Computed values

When an O atom (bonded to 1 In, 1 Ga and 2 Zn; 3.50 Å from the defect) at an O vacancy holding one H (charge -1; as H on metal; the missing O was bonded to 1 In, 1 Ga and 1 Zn; nearest metals Ga at 1.4 Å, In at 1.7 Å, Zn at 2.2 Å, Zn at 3.3 Å and In at 3.5 Å) in InGaZnO₄ (amorphous) is calculated with HSE06 on r2SCAN geometries (remark: such values missed their lab check; a learned potential made the glass; metals trap two of the electrons, and in HSE06 such forms are almost never as stable as charge +1), the ¹⁷O quadrupolar coupling constant C_Q is 2.40 MHz.